First-principles data

gaseous Ga(AsH3), name: (arsine)gallium; ωB97X-D3(BJ); vibrational zero-point energy: 0.630 eV; min. harmonic vib. freq.: 118 cm-1; highest vibrational frequency in the harmonic approximation: 2294 cm-1
ZrO2 (P42/nmc), Se on O's site; DFT (r2SCAN) (remark: this charge state isn't settled); Se–O nearest-neighbour bond length for charge +6: 1.75 Å; displacement of Se from the lattice site in charge state +6: 1.96 Å; Se–O nearest-neighbour bond length for charge +2: 1.86 Å; displacement of Se from the lattice site in charge state +2: 0.45 Å; Se–Zr nearest-neighbour bond length for charge 0: 2.46 Å; displacement of Se from the lattice site in charge state 0: 0.35 Å
surface reaction SiHF3_ads → SiHF2_ads + F_ads on NiSi(010) terminated by both Ni and Si atoms (axis convention b < a < c); harmonic transition-state theory on RPBE//rev-vdW-DF2 (remark: the saddle has no imaginary mode on a rigid slab); log10 of the site-normalized backward rate constant in s⁻¹ at unit coverages, 300 °C: 4.7; log10 of the reactive sticking probability at 300 °C: -8.7
the reaction Al(C2H5)2* + CuI* → Al(C2H5)2I* + Cu* on Al-terminated θ-CuAl2(001); harmonic transition-state theory on optB88-vdW//rev-vdW-DF2 (remark: the same calculation in rev-vdW-DF2 missed its lab check on barriers; the surface itself rearranges); log10 of the site-normalized backward rate constant in s⁻¹ at unit coverages, 300 °C: 5.9
freestanding (010)-oriented Hf0.5Zr0.5O2 thin film 6 cation layers thick, cut from the ferroelectric orthorhombic Pca2_1 phase, polar axis c, Hf and Zr in alternate planes, in-plane lattice relaxed, with areas as cut, bare; r²SCAN+rVV10 (remark: not checked against measurements); surface energy γ (mean of both faces): 2.2 J/m2; energy difference E − Em (m: bulk monoclinic P21/c phase): 642.4 meV per cation; total energy of the corresponding bulk phase relative to the bulk m-phase (P21/c): 38.7 meV per cation; magnitude of the vacuum potential step across the slab: 0.00 eV
dinickel silicide (Pnma, #62), nickel-on-silicon-site plus silicon monovacancy pair; DFT-PBEsol (remark: the same calculation in r2SCAN missed its lab check on diffusion in compounds); E_f,eff (300 °C, stoichiometric composition): 2.07 eV
reaction SiC* → C* + Si* on Si-terminated tetragonal MoSi2(112); rev-vdW-DF2 (remark: this method missed its lab check; the surface itself rearranges); forward activation barrier from the adsorbed reactant: 1.10 eV
fluorinated β-Ga2O3(010), θ(F) = 11.6 nm⁻², reaction Ga(py)* + 3 F* → Ga vacancy + GaF3(py)(g) (py = pyridine) at a top Ga atom (originally bonded to 3 F and 2 O), surface unit cell of 1.37 nm²; r²SCAN+rVV10 (remark: not checked against measurements; the surface is metastable, as it has a lower form); etch product desorption energy: 5.26 eV
4H-silicon carbide, boron in an interstitial position, 4H polytype, charge +2, spin 1/2, about C3v symmetry, nucleus: C with 4 Si at 1.87 to 1.90 Å, 4.49 Å from the atom with the most spin, mean of 3 alike; r²SCAN on HSE06 geometries; ∫(ρ↑ − ρ↓) dV over the atom's Voronoi cell: 0.011 electrons
gaseous CoCl(CO), name: carbonylchlorocobalt; binary-encounter-Bethe (BEB) theory on Hartree-Fock orbitals with an ωB97M-V threshold (remark: not checked against measurements; Hartree-Fock's electronic state may differ from DFT's); maximum total ionisation cross section by electron impact: 8.31 Å²; electron impact energy at maximum σ_ion: 86 eV
Sn_Hf in free-standing monolayer 1T-HfS2; hybrid DFT (HSE06) (remark: not checked against measurements); formation energy when neutral (from α-Sn and hcp Hf): 4.43 eV
InGaZnO4 (amorphous), O atom (bonded to 2 In and 1 Zn; 2.61 Å from the defect) at interstitial H (charge -1; as H on metal; nearest metals In at 1.8 Å, In at 2.0 Å, Ga at 3.0 Å, Ga at 3.0 Å and In at 3.1 Å); DFT (r2SCAN) (remark: such values missed their lab check; a learned potential made the glass; usually not the lowest form at this charge; includes a lasting rearrangement of the glass); C_Q (e²qQ/h) of ¹⁷O: 5.47 MHz; asymmetry ηQ of the quadrupole coupling tensor: 0.45
reaction Co(EtCp)2* + O* → Co(cyclo[C(CHCH3)CHCHCHCH])(EtCp)* + OH* on Co(0001); harmonic transition-state theory on r²SCAN+rVV10//rev-vdW-DF2 (remark: the same calculation in rev-vdW-DF2 missed its lab check on barriers; its magnetic state may differ from rev-vdW-DF2's; no saddle, and the path may rise further); log10 of the site-normalized backward rate constant in s⁻¹ at unit coverages, 300 °C: -2.4
reaction Ru(C2H5)Cp(CO)2(g) + 19/2 O2(g) → Ru(s) + 7 CO2(g) + 2 CO(g) + 5 H2O(g); r²SCAN+rVV10//rev-vdW-DF2 (remark: this method missed its lab check, putting depositions too far uphill); ΔEel for the reaction: -37.32 eV; thermodynamic driving force as ΔG of reaction at 200 °C, each gas at 1 bar: -39.35 eV; thermodynamic driving force as ΔG of reaction at 300 °C, each gas at 1 bar: -39.80 eV; thermodynamic driving force as ΔG of reaction at 400 °C, each gas at 1 bar: -40.25 eV
the reaction RhCp(CO)2* + O* → Rh(cyclo[CCHCHCHCH])(CO)2* + OH* on Rh(111) precovered with 10.2 O per nm², 1.57 nm² cell; r²SCAN+rVV10//rev-vdW-DF2 (remark: the same calculation in rev-vdW-DF2 missed its lab check on clean surfaces' barriers; the slab's lower magnetic state isn't used; the clean surface's cell may differ in width; it binds differently on the clean surface); ETS(covered) − ETS(clean), both relative to the gas phase: 2.20 eV
H-terminated Si(111) (one H per surface Si atom), reaction Si-H* + Si2Cl6 → Si-Si(SiCl3)Cl2* + HCl (ligand exchange on a hydrogen-ended surface; SiCl3 = trichlorosilyl), 1.15 nm² surface cell; transition-state theory on rev-vdW-DF2//r²SCAN+rVV10 (remark: not checked against measurements); log10(k/s⁻¹) from the adsorbed state at 300 °C: -6.2; log10(k/s⁻¹) from the adsorbed state at 400 °C: -3.4